Task: estimate the r²SCAN+rVV10 shifted to the HSE06 gap result for monoclinic hydrogen iodide (#15).
Answer: refractive index along c* at a wavelength of 589 nm 1.73, refractive index at 589 nm for light polarized along b 2.04 and a-axis refractive index at 589 nm 2.04

Q: What does r²SCAN+rVV10 shifted to the HSE06 gap give for triclinic C₃₀H₂₂N₂O₂S₄ (#2)?
A: The refractive index for 589 nm light polarised at an angle of 30° to the b-axis is 1.54, the refractive index for 589 nm light polarised at an angle of 20° to the a-axis is 2.66 and the refractive index at 589 nm at 31° to the c axis is 3.59.

Task: estimate the r²SCAN+rVV10 shifted to the HSE06 gap result for triclinic HgC₂NH₂I₂ (#2).
Answer: refractive index for 589 nm light polarised at an angle of 44° to the a-axis 1.97, refractive index for 589 nm light polarised at an angle of 23° to the b-axis 2.00 and refractive index at 589 nm at 27° to the c axis 2.40

Experimentally, CuI (F-43m) has a refractive index of 2.437 (at 488 nm). Experimentally, CuI (marshite, F-43m) has a refractive index of 2.346 (at 589 nm, natural crystal).
Task: estimate the r²SCAN+rVV10 shifted to the HSE06 gap result for wurtzite copper(I) iodide.
Answer: RI at 589 nm (polarization ⊥ c) 2.40 and refractive index for 589 nm light polarised parallel to the c-axis 2.43

Q: What does r²SCAN shifted to the HSE06 gap give for orthorhombic Zr₃O₃N₂ (#63)?
A: The a-axis refractive index at 589 nm is 2.43, the refractive index at 589 nm for light polarized along b is 2.24 and the refractive index for 589 nm light polarised parallel to the c-axis is 2.29.

Q: What does r²SCAN shifted to the HSE06 gap + SOC give for orthorhombic Pb₂As₃O₆Cl (#62)?
A: The a-axis refractive index at 589 nm is 2.15, the refractive index at 589 nm for light polarized along b is 2.17 and the refractive index for 589 nm light polarised parallel to the c-axis is 2.15.

Task: estimate the r²SCAN shifted to the HSE06 gap + SOC result for CeBiNSe2 (P4/nmm).
Answer: RI at 589 nm (polarization ⊥ c) 3.60 and refractive index for 589 nm light polarised parallel to the c-axis 4.24

Task: estimate the r²SCAN shifted to the HSE06 gap result for monoclinic MgSrSi₂O₆ (#15).
Answer: a-axis refractive index at 589 nm 1.58, refractive index at 589 nm for light polarized along b 1.60 and refractive index along c* at a wavelength of 589 nm 1.61

Task: estimate the r²SCAN+rVV10 shifted to the HSE06 gap result for orthorhombic AgYSrSe₃ (#62).
Answer: a-axis refractive index at 589 nm 2.77, refractive index at 589 nm for light polarized along b 2.81 and refractive index for 589 nm light polarised parallel to the c-axis 2.76

Task: estimate the r²SCAN+rVV10 shifted to the HSE06 gap result for CoOs(NH3)6(SCN)6 (P-1).
Answer: refractive index for 589 nm light polarised at an angle of 58° to the b-axis 1.89, refractive index for 589 nm light polarised at an angle of 32° to the a-axis 2.13 and refractive index at 589 nm at 29° to the c axis 2.21

Task: estimate the r²SCAN+rVV10 shifted to the HSE06 gap result for rhombohedral BiTlLi₂Cl₆ (#148).
Answer: RI at 589 nm (polarization ⊥ c) 1.95 and refractive index for 589 nm light polarised parallel to the c-axis 1.96

Task: estimate the r²SCAN+rVV10 shifted to the HSE06 gap result for monoclinic Rb₂TeSe₄ (#12).
Answer: refractive index n for 589 nm light polarised nearly normal to the b–c plane 3.27, refractive index at 589 nm for light polarized along b 3.49 and refractive index at 589 nm at 9° to the c axis 3.73

Q: What does r²SCAN shifted to the HSE06 gap give for monoclinic ZnBa₂F₆ (#14)?
A: The refractive index for 589 nm light polarised at an angle of 25° to the a-axis is 1.50, the refractive index at 589 nm at 56° to the c axis is 1.51 and the refractive index at 589 nm for light polarized along b is 1.51.

Q: What does r²SCAN shifted to the HSE06 gap give for LaAuOSe (Cmme)?
A: The a-axis refractive index at 589 nm is 3.28, the refractive index at 589 nm for light polarized along b is 3.08 and the refractive index for 589 nm light polarised parallel to the c-axis is 2.93.

Q: What does r²SCAN+rVV10 shifted to the HSE06 gap give for orthorhombic zirconium trisulfide (#63)?
A: The a-axis refractive index at 589 nm is 2.95, the refractive index at 589 nm for light polarized along b is 2.74 and the refractive index for 589 nm light polarised parallel to the c-axis is 3.11.

Task: estimate the r²SCAN+rVV10 shifted to the HSE06 gap result for KCuUSe3 (Cmcm).
Answer: a-axis refractive index at 589 nm 2.77, refractive index at 589 nm for light polarized along b 2.36 and refractive index for 589 nm light polarised parallel to the c-axis 2.98

Task: estimate the r²SCAN+rVV10 shifted to the HSE06 gap result for hexagonal CdBaPoO (#186).
Answer: RI at 589 nm (polarization ⊥ c) 2.93 and refractive index for 589 nm light polarised parallel to the c-axis 2.54

Task: estimate the r²SCAN+rVV10 shifted to the HSE06 gap result for LiNb6Cl19 (Pmma).
Answer: a-axis refractive index at 589 nm 2.12, refractive index at 589 nm for light polarized along b 2.15 and refractive index for 589 nm light polarised parallel to the c-axis 2.29

Q: What does r²SCAN shifted to the HSE06 gap give for rhombohedral Rb₂CdC₂O₆ (#166)?
A: The RI at 589 nm (polarization ⊥ c) is 1.70 and the refractive index for 589 nm light polarised parallel to the c-axis is 1.55.

Q: What does r²SCAN shifted to the HSE06 gap give for hexagonal Sr₇H₁₂At₂ (#174)?
A: The RI at 589 nm (polarization ⊥ c) is 2.12 and the refractive index for 589 nm light polarised parallel to the c-axis is 2.09.

Task: estimate the r²SCAN+rVV10 shifted to the HSE06 gap result for trigonal Fr₃Sb₂Cl₉ (#164).
Answer: RI at 589 nm (polarization ⊥ c) 2.13 and refractive index for 589 nm light polarised parallel to the c-axis 2.11

Q: What does r²SCAN shifted to the HSE06 gap give for monoclinic CsCO₃ (#14)?
A: The refractive index at 589 nm at 15° to the c axis is 1.54, the refractive index for 589 nm light polarised at an angle of 16° to the a-axis is 1.62 and the refractive index at 589 nm for light polarized along b is 1.62.

Task: estimate the r²SCAN+rVV10 shifted to the HSE06 gap result for monoclinic C₁₀H₁₇NO₃ (#4).
Answer: refractive index at 589 nm at 39° to the c axis 1.56, refractive index for 589 nm light polarised at an angle of 49° to the a-axis 1.62 and refractive index at 589 nm for light polarized along b 1.64

Task: estimate the r²SCAN shifted to the HSE06 gap result for Ra2LaPaO6 (C2/m).
Answer: refractive index at 589 nm for light polarized along b 1.98, refractive index n for 589 nm light polarised nearly normal to the b–c plane 1.98 and refractive index at 589 nm at 5° to the c axis 2.00